Simulation summary

compound & space group & method & formation enthalpy [eV per atom] \\
\hline
LiKO & C2/c, monoclinic & DFT (PBE) & -1.4 \\